Simulation summary

A C atom (in C2H6FSi; bonded to 3 H and Si, and to Mo of the surface) of reacted SiMe3F (split into C2H6FSi (on Mo) and CH3 (on Mo)) on bare Mo(110) surface (at a coverage of 0.89/nm²) was studied in r2SCAN+rVV10 (remark: other products may be lower), where its smallest bonded C–H distance equals 1.09 Å, its longest C-H bond distance equals 1.12 Å, its bonded C–Si distance equals 1.91 Å, its adsorbate–substrate bond distance d(C–Mo) equals 2.64 Å and its perpendicular height above the outermost heavy atom of the adsorbate-free substrate equals 2.7 Å.
interstitial hydrogen near the Si$_2$N$_2$O/Si(001) heterointerface (depth of 0.8 Å in amorphous Si$_2$N$_2$O from interface 1, 1 Si neighbor(s) in charge state +1, 1 Si neighbor(s) in charge state -1) was studied in DFT-r2SCAN (remark: one site in one model; includes a wider rearrangement of the stack; the same calculation in HSE06 missed its lab check), where its U_eff (q = 0) equals 0.26 eV.
Boron substituting for indium in ZnInGaO$_4$ (No. 160) (BTE-RTA, 300 K, ordered host, q = 0, B relaxes off-site to an interstitial-like position next to a vacancy, n$_{def}$ = 1 × 10²⁰ cm⁻³) was studied in PBEsol (partly with r2SCAN force constants) + T-matrix and Boltzmann transport (remark: the same calculation in r2SCAN missed its lab check; the real, disordered material conducts heat much less well), where its phonon mean free path ℓ at which the normalised accumulated κ is 50% equals 200 nm.
Within r2SCAN+rVV10, the etch step (*Si)2SiBr2 + F(g) → (*Si)SiBr2F + *Si• (F• breaking the Si-Si back bond; once the site has reacted with 1 Br2) on Si(100)-(2×1), with one Br on each dimer atom (1.18 nm² cell) (remark: not checked against measurements; includes the strain of a crowded layer; one ligand starts as a bridge to another atom; other bonds change too) is found to have a lowest reaction energy found among the sites, separated reactants to product of -4.76 eV.
An O atom (neighbours Zn at 1.92 Å (which has 3 O), Zn at 1.96 Å (4 O), Zn at 2.03 Å (3 O), In at 2.35 Å (5 O); 2.66 Å from the defect) at an O vacancy (charge 0; the missing O was bonded to 1 Ga and 3 Zn; nearest metals Zn at 1.4 Å, Ga at 1.6 Å, Zn at 2.4 Å, Zn at 2.6 Å and Zn at 3.3 Å) in a-In–Ga–Zn–O with cation ratio In:Ga:Zn = 1:3:6 (broadened by 1 eV, energy scale aligned to the experimental peak of ZnO) was studied in r2SCAN with half a core hole (remark: not checked against measurements; a learned potential made the glass; includes a lasting rearrangement of the glass), where its oxygen K-edge photoabsorption cross section at peak 1 of 3 equals 0.99 Mb, its oxygen K-edge photoabsorption cross section at peak 2 of 3 equals 0.95 Mb and its maximum cross-section of the 3rd of 3 peaks in the O K-edge absorption spectrum equals 0.59 Mb.
Interstitial H (charge -1; 7.8 Å into the Ge from the interface; nearest its centre are H at 0.0 Å, Ge at 1.7 Å and Ge at 2.5 Å) in a stack of (001)Ge/GeO$_2$ structure was studied in PBEsol on HSE06 geometries (remark: atoms' shifts narrowly missed their lab check; one small model of the interface), where its average initial-state Ge 2p BE shift due to the defect for 2 atoms 3.0 Å from its center equals -0.18 eV, its initial-state contribution to the defect-induced Ge 2p binding-energy shift of an atom 4.4 Å from the defect's center equals -0.63 eV, its average initial-state Ge 2p BE shift due to the defect for 4 atoms 4.6 Å from its center equals -0.17 eV and its initial-state contribution to the defect-induced Ge 2p binding-energy shift of an atom 4.7 Å from the defect's center equals -0.16 eV.
Within DFT-r2SCAN, interstitial N in α-Al2O3 (R-3c) (net spin 2 μB at charge +1 and 1 μB at charge 0) (remark: the same atoms are lower as another defect; this method missed its lab check) is found to have a (+1/0) thermodynamic transition level above the valence band edge of 1.64 eV and a (+1/0) thermodynamic transition level below the conduction band edge of 5.51 eV.
Within RPBE, diffusion of Ag along the Cu(111)–TaN(0001) coincidence boundary, with N-terminated WC-type TaN (domain-matched at 4:3 surface unit cells, 30° twist, TaN carrying strains of -0.6% and -0.6%) (remark: the same calculation in r2SCAN missed its lab check; an idealized interface) is found to have a solute segregation energy from the preferred site in bulk copper (negative for binding) of -0.08 eV.
Within DFT-HSE06, the vacancy-hydrogen pair (V$_{\mathrm{O}}$–H$_{\mathrm{i}}$) in ordered Hf$_{0.5}$Zr$_{0.5}$O$_2$ (No. 7) (1Hf+2Zr-coordinated O site (mean 2.11 Å), net spin polarization 0 μB in the -1 charge state and 1 μB in the -2 charge state, -1 state taken in its metastable configuration) (remark: such barriers missed their lab check, and real ones can be far lower) is found to have a classical barrier for electron capture at charge state -1 (configuration-coordinate diagram) of 0.03 eV and an E$_b$ (Marcus), electron capture, q = -1 of 0.03 eV.
solid Ga(CNtBu)(tBu)3 (molecular crystal, space group P21/c, Z = 8 in the primitive cell) was studied in rev-vdW-DF2, where its crystal density equals 1.106 g/cc and its unique-axis cell parameter equals 12.088 Å.
Within r2SCAN+rVV10, the etch step *Ta + *OH + HCl(g) + H2O(g) → *Ta-Cl + H2O(g) + H2O(g) (HCl turning OH into H2O, with H2O as the proton's relay) on amorphous Ta$_2$O$_5$ surface bearing 4.7 OH per square nanometer (before the step the site Ta has bonds to O of 1.90, 1.90, 1.90, 2.04, 2.09 and 2.10 Å, 1.27 nm² slab cell) (remark: one patch of a glass that a learned potential made; the saddle covers only a later part of the step; the surface is metastable, as it has a lower form) is found to have an outward dipole moment of the cell at the TS relative to the unreacted surface of -0.49 e Å.
Within HSE06 on r2SCAN geometries, an O atom (bonded to 1 In and 2 Ga; 3.92 Å from the defect) at interstitial H (charge -1; as H on metal; nearest metals In at 1.9 Å, In at 1.9 Å, In at 2.8 Å, Ga at 3.0 Å and Ga at 3.1 Å) in amorphous In-Ga-Zn oxide (In:Ga:Zn = 2:3:1) (remark: such values missed their lab check; a learned potential made the glass; usually not the lowest form at this charge; includes a lasting rearrangement of the glass) is found to have a ¹⁷O quadrupolar coupling constant C_Q of 5.81 MHz.
the reaction Ir(C2H4)2(Cp)* → Ir(cyclo[CCHCHCHCH])(C2H4)2* + H* on Ir(211) precovered with 7.7 NH per nm² (supercell area of 1.82 nm²) was studied in harmonic transition-state theory on rev-vdW-DF2 (remark: this method missed its lab check on clean surfaces' barriers; an adsorbate's ring lies on the surface, and has nearly left its metal; may be too fast, as any rise to the separated fragments isn't counted), where its log10 k$_{fwd}$ (s⁻¹) at 200 °C equals 7.7, its log10 k$_{fwd}$ (s⁻¹) at 300 °C equals 9.0 and its log10 k$_{fwd}$ (s⁻¹) at 400 °C equals 9.9.
An O atom (neighbours Ga at 1.84 Å (which has 4 O), Ga at 1.98 Å (3 O), In at 2.22 Å (6 O); 3.14 Å from the defect) at an O vacancy (charge 0; the missing O was bonded to 1 In and 2 Ga; nearest metals In at 1.8 Å, Ga at 1.8 Å, Ga at 3.0 Å, Ga at 3.1 Å and Ga at 3.5 Å) in amorphous oxide of In and Ga in the atomic ratio 1:5 (broadened by 1 eV, energy scale aligned to the experimental peak of ZnO) was studied in r2SCAN with half a core hole (remark: not checked against measurements; a learned potential made the glass), where its oxygen K-edge photoabsorption cross section at peak 1 of 3 equals 1.20 Mb, its oxygen K-edge photoabsorption cross section at peak 2 of 3 equals 0.95 Mb and its maximum cross-section of the 3rd of 3 peaks in the O K-edge absorption spectrum equals 0.52 Mb.
Within r2SCAN on r2SCAN+rVV10 geometries, an N atom (bonded to N and O, and to Cu of the surface) of intact adsorbed N2O on bare Cu(100) (coverage 0.99 per nm²) (remark: at best metastable, as a reacted form is lower) is found to have an atoms-in-molecules (AIM) charge on N in the ground state of 0.05 e, a Bader charge of N with the core hole (hole charge included) of -0.35 e and a Bader electrons gained by the adsorbate upon core-hole creation (overestimates the charge transfer) of 0.93.
a terminal O with a dangling bond, attached to one Si, near the interface of SiO$_2$ on Si(001) in model 3 (5.3 Å into the amorphous SiO2 from interface 1, total charge 0, reaction: O-H + H′2 → O-H′ + HH′) was studied in HISS (remark: one path at one site in one model; the products have a lower arrangement; the same calculation in HSE06 missed its lab check), where its reverse activation energy equals 3.10 eV and its energy change of the reaction (products minus reactants) equals -0.08 eV.